DFT results

a shorted capacitor of polar (Pca21) Hf0.5Zr0.5O2 (001) between Si-ended CoSi2(001) electrodes, 8 cation planes thick, ordered alloy, fluorite-type CoSi2 strained to fit the film, abrupt single-domain model, polarization counted from cubic fluorite, with 1/2 O added and 1/2 H added for each outermost cation at its top interface, at the top electrode by PBEsol on r²SCAN+rVV10 geometries (remark: the same calculation in r2SCAN+rVV10 missed its lab check; the electrode is strained by up to 5.1%; an electrode reconstructed; electrons in the film probably pin an interface's barrier; includes any change in the interface's bonding) -> electron barrier change ΔΦ_n upon polarization switching (away from the electrode minus toward it) 1.69 eV
saturated AlN(10-10) with one Al–OH bond per topmost Al and one N–H bond per topmost N, band of the O-H stretch of weakly hydrogen-bonded OH bonded to Al (4 modes per cell) at the reacting site before the step O-H* + MoO2Cl2 → O-MoO2Cl* + HCl, 0.9 nm² surface cell by rev-vdW-DF2 (remark: not checked against measurements) -> out-of-plane IR intensity per cell 51 km/mol
MoF5* → MoF4* + F* on the Si-terminated tetragonal MoSi2(112) surface with 6.5 CH3/nm² preadsorbed, supercell area of 1.24 nm² by optB88-vdW//rev-vdW-DF2 (remark: the same calculation in rev-vdW-DF2 missed its lab check on clean surfaces' barriers; the layer has a lower arrangement that the search missed; the saddle has no imaginary mode on a rigid slab; the surface itself rearranges; the layer rearranges into a higher form than its reference, and a lower one may exist; may include a further rebuilding of the surface) -> E_TS relative to the gas-phase reactant -0.82 eV, transition-state energy relative to that on the clean surface, both referenced to the gas phase 1.90 eV
Mo (Im-3m), pair of substitutional silicon (replacing molybdenum) and interstitial nitrogen atoms, 108-site supercell, pair distance 1.76 Å, no shared host neighbors, N coordinated to 5 Mo by PBEsol on rescaled r²SCAN geometries (remark: not checked against measurements; the interaction reaches far, so further shells and periodic images may matter) -> binding energy (positive for attraction) 0.653 eV
dissociation of SiClF2* into SiClF* and F* on the Si-terminated HfSi(210) surface (lattice parameters b < c < a) by harmonic transition-state theory on optB88-vdW//rev-vdW-DF2 (remark: the same calculation in rev-vdW-DF2 missed its lab check on barriers) -> log10(k_1/s⁻¹), forward step, T = 200 °C 9.9, log10(k_1/s⁻¹), forward step, T = 300 °C 10.4, log10(k_1/s⁻¹), forward step, T = 400 °C 10.8, log10 of the reverse reaction rate per site in s⁻¹ at unit coverages and 300 °C 10.0
amorphous SiO2 with an OH coverage of 4.1 nm⁻², etch step (*O)SiF3 + HCl(g) + H2O(g) → *OH + H2O(g) + SiClF3(g) (HCl breaking the last Si-O back bond, with H2O as the proton's relay; once the site has reacted with 2 HF), Si site, starting bonds (Å): F 1.56, F 1.57, F 1.57, O 1.60, cell 1.45 nm² by ωB97M-V//r²SCAN+rVV10 (remark: r2SCAN+rVV10 missed its lab check on barriers; one patch of a glass that a learned potential made; one site of one small amorphous model; the surface is metastable, as it has a lower form) -> activation barrier relative to the adsorbed state 0.95 eV, relative energy of the transition state, with the separated reactants as zero 0.06 eV, E_a,rev (from the adsorbed products) 0.38 eV, overall energy barrier, desorption included (largest energy rise from any state to any later state) 1.27 eV
reaction Pt(acac)2(g) → Pt(s) + 3 C2H4(g) + 4 CO(g) + H2(g), acac: acetylacetonate by rev-vdW-DF2 (remark: this method missed its lab check, putting depositions too far uphill) -> electronic reaction energy ΔE_r 5.82 eV, reaction free energy at 200 °C with each gas at 1 bar -0.12 eV, reaction free energy at 300 °C with each gas at 1 bar -1.20 eV, reaction free energy at 400 °C with each gas at 1 bar -2.28 eV
amorphous ternary oxide containing gallium and zinc in a mole ratio of 5 to 1, Ga atom (bonded to 5 O at 1.84 to 2.03 Å), defect-free, melt-quenched sample 5 by LAK on r²SCAN geometries (remark: such values missed their lab check; a learned potential made the glass; the sign means little, as η is near 1) -> NQCC C_Q for Ga-71 -14.0 MHz
Ru-site Pt in amorphous Ru70Ta30, averaged over the different sites by PBEsol on r²SCAN geometries (remark: not checked against measurements; a learned potential made the glass) -> substitution energy relative to bulk Pt and bulk Ru -0.45 eV
GaN, Ca incorporated on the Ga sublattice complexed with Cd incorporated on the Ga sublattice (CaGa–CdGa), spin state with total moment 1 μB for defect charge -1 and 0 μB for defect charge -2, metastable form of the defect at charge -2 by DFT (r2SCAN) (remark: the pair isn't bound at some charges; such barriers missed their lab check, and real ones can be far lower) -> classical electron capture barrier at charge -1 from the configuration coordinate diagram 0.52 eV, Marcus-theory energy barrier to electron capture, initial charge -1 0.73 eV, nonradiative hole capture barrier in the Marcus approximation, charge state -2 before capture 0.20 eV
clean Co(0001), surface Co atom (bonded to 9 Co, and to C of the adsorbate; level with the adsorbate-free surface's top heavy atom; one of 8 alike) beside the adsorbed product of the step AlMe* → Al* + Me* (earlier: AlMe3 monomer dissociates at its bond to Me, then the fragment gives Me to the face), surface concentration Γ = 1.19 nm⁻² by PBEsol ΔSCF on r²SCAN+rVV10 geometries (remark: its lab check passed, but had no case like this; its calibration, in a metal, may not carry over; the product may have lower forms; about the mean of a spin-split line) -> Co 2p3/2 binding energy (referenced to the Fermi level, calibrated to one measured line) 778.20 eV
a-InGaZnO (In:Ga:Zn = 1:3:6), O atom (bonded to 1 In, 1 Ga and 1 Zn at 1.80 to 2.20 Å), defect-free, melt-quenched sample 8 by r²SCAN with semicore states (remark: such values missed their lab check; a learned potential made the glass) -> C_Q(¹⁷O) 3.27 MHz